Simulation summary

When the gas-phase dissociative electron attachment e⁻ + Et2S2 → CH3CHSSCH2CH3 + H⁻ (parent molecule: diethyl disulfide) is calculated with r²SCAN-D4//ωB97X-D3(BJ) (remark: not checked against measurements), the thermochemical onset at 0 K is 3.05 eV.
When the gas-phase dissociative electron attachment e⁻ + GeMe(NH2)2 → Ge(NH2)2 + CH3⁻ is calculated with ωB97M-V//ωB97X-D3(BJ) (remark: not checked against measurements), the thermochemical onset at 0 K is 0.92 eV.
When the gas-phase dissociative ionization e⁻ + Mo(iPr)Cl5 → MoCl5⁺ + iPr + 2 e⁻ is calculated with B2GP-PLYP-D3(BJ)//ωB97X-D3(BJ) (remark: not checked against measurements), the thermochemical onset at 0 K is 9.57 eV.
We ran ωB97M-V//ωB97X-D3(BJ) on Br⁻ production by DEA to gas-phase ScBr3 with ScBr2 as the neutral fragment (remark: not checked against measurements; unsure, as CCSD(T) disagrees) and found that its thermochemical onset at 0 K is 1.01 eV.
When the gas-phase DEA reaction e⁻ + TiCl → Ti + Cl⁻ is calculated with r²SCAN-D4//ωB97X-D3(BJ) (remark: not checked against measurements; a ground state's spin is unsure), the thermochemical onset at 0 K is 1.58 eV.
When the electron-induced loss of a singly charged chlorine cation from gas-phase WF2Cl leaving neutral WF2 and 2 free electrons is calculated with r²SCAN-D4//ωB97X-D3(BJ) (remark: not checked against measurements; a ground state's spin is unsure), the thermochemical onset at 0 K is 17.48 eV.
When the electron-induced loss of a singly charged iodine cation from gas-phase POI2 leaving neutral POI and 2 free electrons is calculated with CCSD(T)//ωB97X-D3(BJ) (remark: not checked against measurements), the thermochemical onset at 0 K is 10.75 eV.
When the gas-phase ion-pair formation e⁻ + Htriaz → (CH3)2CHNN⁻ (as loosely held pieces) + NHiPr⁺ (rearranged) + e⁻ (parent molecule: 1,3-diisopropyltriazene) is calculated with r²SCAN-D4//ωB97X-D3(BJ) (remark: not checked against measurements), the thermochemical onset at 0 K is 6.14 eV.
We ran ωB97M-V//ωB97X-D3(BJ) on the gas-phase dissociative electron attachment e⁻ + SnCl2(PMe3) → SnCl(PMe3) + Cl⁻ (remark: not checked against measurements) and found that its thermochemical onset at 0 K is 0.45 eV.
When the gas-phase electron–CoClBr collision process yielding the CoCl⁺ fragment ion, a neutral Br atom and 2 free electrons is calculated with B2GP-PLYP-D3(BJ)//ωB97X-D3(BJ) (remark: not checked against measurements), the thermochemical onset at 0 K is 12.29 eV.
When the gas-phase dissociative electron attachment e⁻ + Hf(OtBu)4 → Hf(OtBu)3 + OtBu⁻ is calculated with ωB97M-V//ωB97X-D3(BJ) (remark: not checked against measurements), the thermochemical onset at 0 K is 3.52 eV.
When the gas-phase dissociative ionization e⁻ + Ni(C2Me2)(CO)3 → Ni(C2Me2)(CO)2 + CO⁺ + 2 e⁻ (C2Me2: 2-butyne) is calculated with ωB97M-V//ωB97X-D3(BJ) (remark: not checked against measurements), the thermochemical onset at 0 K is 14.54 eV.
When the gas-phase dissociative electron attachment e⁻ + Ge(CH2Ph)Cl3 → GeCl3 + CH2Ph⁻ is calculated with PBE0-D3(BJ)//ωB97X-D3(BJ) (remark: not checked against measurements), the thermochemical onset at 0 K is 1.92 eV.
When the gas-phase dissociative ionization e⁻ + Si(NMe2)(OMe) → Si(NMe2)⁺ + OCH3 + 2 e⁻ is calculated with ωB97M-V//ωB97X-D3(BJ) (remark: not checked against measurements), the thermochemical onset at 0 K is 10.84 eV.
We ran r²SCAN-D4//ωB97X-D3(BJ) on the gas-phase electron–NbOF collision process yielding the NbF⁺ fragment ion, a neutral O atom and 2 free electrons (remark: not checked against measurements) and found that its thermochemical onset at 0 K is 14.95 eV.
When Au⁻ formation from gaseous Au(NH3) by electron attachment with loss of neutral NH3 is calculated with ωB97M-V//ωB97X-D3(BJ) (remark: not checked against measurements; unsure, as CCSD(T) disagrees), the thermochemical onset at 0 K is -1.41 eV.
When the gas-phase dissociative electron attachment e⁻ + WO2(NMe2)2 → WO(NMe2)2⁻ + O is calculated with B2GP-PLYP-D3(BJ)//ωB97X-D3(BJ) (remark: not checked against measurements), the thermochemical onset at 0 K is 7.12 eV.
When the gas-phase dissociative electron attachment e⁻ + HNsBu2 → CH3CH2CH(CH3)NHC(CH3)CH2CH3⁻ + H (parent molecule: di-sec-butylamine) is calculated with ωB97M-V//ωB97X-D3(BJ) (remark: not checked against measurements), the thermochemical onset at 0 K is 3.83 eV.
When F⁻ production by DEA to gas-phase IrF2(OH) with IrF(OH) as the neutral fragment is calculated with r²SCAN-D4//ωB97X-D3(BJ) (remark: not checked against measurements), the thermochemical onset at 0 K is 0.40 eV.
We ran r²SCAN-D4//ωB97X-D3(BJ) on the gas-phase dissociative electron attachment e⁻ + MoF5(NHtBu) → MoF5 + NHtBu⁻ (remark: not checked against measurements) and found that its thermochemical onset at 0 K is 1.75 eV.
We ran PBE0-D3(BJ)//ωB97X-D3(BJ) on the gas-phase dissociative ionization e⁻ + IrH2F2 → IrH2F + F⁺ + 2 e⁻ (remark: not checked against measurements) and found that its thermochemical onset at 0 K is 21.57 eV.
When the electron-induced loss of a singly charged chlorine cation from gas-phase WCl3(OH) leaving neutral WCl2(OH) and 2 free electrons is calculated with ωB97M-V//ωB97X-D3(BJ) (remark: not checked against measurements), the thermochemical onset at 0 K is 16.76 eV.
We ran B2GP-PLYP-D3(BJ)//ωB97X-D3(BJ) on the gas-phase dissociative electron attachment e⁻ + Si(OMe)2(OiPr) → Si(OMe)(OiPr) + OCH3⁻ (remark: not checked against measurements) and found that its thermochemical onset at 0 K is 1.36 eV.
We ran r²SCAN-D4//ωB97X-D3(BJ) on the gas-phase dissociative electron attachment e⁻ + PHMe → PMe + H⁻ (remark: not checked against measurements) and found that its thermochemical onset at 0 K is 2.47 eV.